optB88-vdW//rev-vdW-DF2 gives the reaction IrCl(CO)* → IrCl* + CO* on Ir(111) (remark: the same calculation in rev-vdW-DF2 missed its lab check) an activation energy from the adsorbed reactant of 0.37 eV. optB88-vdW//rev-vdW-DF2 predicts that CH2NH* → CHNH* + H* on Ru(10-15) (remark: the same calculation in rev-vdW-DF2 missed its lab check) has an activation energy from the adsorbed reactant of 0.50 eV and an apparent activation energy relative to the gas-phase reactant of -1.79 eV. r2SCAN+rVV10//rev-vdW-DF2 gives the reaction BHBr* → BBr* + H* on Mo(110) (remark: the same calculation in rev-vdW-DF2 missed its lab check) an activation energy from the adsorbed reactant of 0.33 eV. rev-vdW-DF2 predicts that CHC(O)CF2O* → CHC(O)CFO* + F* on Cu(111) (remark: this method missed its lab check) has an activation energy from the adsorbed reactant of 0.15 eV. RPBE//rev-vdW-DF2 gives AlHCl2* → AlCl2* + H* on Ni(111) (remark: the saddle is mainly another motion than the bond's breaking) an activation energy from the adsorbed reactant of 0.15 eV and an apparent activation energy relative to the gas-phase reactant of -0.51 eV. optB88-vdW//rev-vdW-DF2 gives CH3NH(a) → CH3(a) + NH(a) at the Al-terminated Al3Ti(110) surface (remark: the same calculation in rev-vdW-DF2 missed its lab check) an activation energy from the adsorbed reactant of 1.72 eV. rev-vdW-DF2 gives the reaction chd* → cyclo[CH2CHCHCHCHCH]* + H* on Si-terminated C49-TiSi2(021) (axes a < c < b) (chd: 1,3-cyclohexadiene) (remark: this method missed its lab check) an activation energy from the adsorbed reactant of 0.98 eV and an apparent activation energy relative to the gas-phase reactant of -0.39 eV. r2SCAN+rVV10//rev-vdW-DF2 gives splitting of C2H5* into CH3* + CH2* on the mixed silicon/titanium-terminated Ti5Si3(0001) surface (remark: the same calculation in rev-vdW-DF2 missed its lab check; run without spin, with rev-vdW-DF2's change with spin added; the program warned about an electronic state) an activation energy from the adsorbed reactant of 1.26 eV. rev-vdW-DF2 predicts that the reaction Ti(N(CH3)2)2(NH2)(Cp)* → Ti(N(CH3)2)2(Cp)* + NH2* on N/Ti-terminated TiN(100) (remark: this method missed its lab check) has an activation energy from the adsorbed reactant of 0.95 eV. optB88-vdW//rev-vdW-DF2 predicts that RhCl(CO)* → RhCl* + CO* on Rh(111) precovered with 7.9 O atoms/nm² (1.01 nm² cell) (remark: the same calculation in rev-vdW-DF2 missed its lab check on clean surfaces' barriers; the layer rearranges into a higher form than its reference, and a lower one may exist; the barrier may be too high, as the path starts above the reactants' lowest state; the search may have missed a lower arrangement of the layer) has an activation energy from the adsorbed reactant of 1.02 eV and a reverse activation barrier from the separately adsorbed products of 0.79 eV. optB88-vdW//rev-vdW-DF2 gives MoO2(NH3)_ads → MoO2_ads + NH3_ads on Mo2N(001) (β phase, Mo/N surface termination) (remark: the same calculation in rev-vdW-DF2 missed its lab check) an activation energy from the adsorbed reactant of 0.64 eV. RPBE//rev-vdW-DF2 predicts that the reaction Rh(Me-amd)* → Rh(CH3NC(CH2)NCH3)* + H* on Si-terminated MnP-type RhSi(011) (axes b < a < c) (Me-amd: N,N'-dimethylacetamidinate) has an activation energy from the adsorbed reactant of 1.62 eV. rev-vdW-DF2 gives bond scission in SiBrCl2* yielding SiBrCl* + Cl* on Si-terminated TiSi(210) (axes chosen so that b < c < a) (remark: this method missed its lab check) an activation energy from the adsorbed reactant of 0.13 eV. optB88-vdW//rev-vdW-DF2 predicts that the elementary step CH3OH* → CH3* + OH* on θ-CuAl2(001) with Al termination (remark: the same calculation in rev-vdW-DF2 missed its lab check) has an activation energy from the adsorbed reactant of 1.04 eV and an apparent activation energy relative to the gas-phase reactant of 0.21 eV. RPBE//rev-vdW-DF2 gives Al(C5H5)(N(CH3)2)2* decomposition to Al(N(CH3)2)2* and C5H5* on the Al/Sc-terminated Al3Sc(111) slab an activation energy from the adsorbed reactant of 0.09 eV and an apparent activation energy relative to the gas-phase reactant of -0.05 eV. r2SCAN+rVV10//rev-vdW-DF2 gives CH2CN(a) → CH2(a) + CN(a) at the Si-terminated NiSi2(111) surface (remark: the same calculation in rev-vdW-DF2 missed its lab check) an activation energy from the adsorbed reactant of 1.74 eV. optB88-vdW//rev-vdW-DF2 gives Al(CH3CH(CH3)O)(C2H5)2(ad) → Al(C2H5)2(ad) + CH3CH(CH3)O(ad) on γ-TiAl(110) (Al termination) (remark: the same calculation in rev-vdW-DF2 missed its lab check; a reactant or product has no intact minimum) an activation energy from the adsorbed reactant of 0.80 eV and an apparent activation energy relative to the gas-phase reactant of -1.30 eV. RPBE//rev-vdW-DF2 predicts that the reaction Mo(N(CH3)2)2* → Mo(CH3NCH2)(N(CH3)2)* + H* on Si-terminated hexagonal MoSi2(10-11) (remark: the barrier may be too low, as DFT didn't follow the whole path) has an activation energy from the adsorbed reactant of 0.77 eV. optB88-vdW//rev-vdW-DF2 gives the reaction BCl3* → BCl2* + Cl* on W(110) (remark: the same calculation in rev-vdW-DF2 missed its lab check) an activation energy from the adsorbed reactant of 0.11 eV and an apparent activation energy relative to the gas-phase reactant of -1.89 eV. RPBE//rev-vdW-DF2 gives the reaction SiH2Cl2* → SiHCl2* + H* on Ni/Si-terminated NiSi(111) precovered with 2.6 Si per nm² (1.16 nm² cell) (remark: the reactant is unbound in this method, so this means little) an activation energy from the adsorbed reactant of 0.50 eV.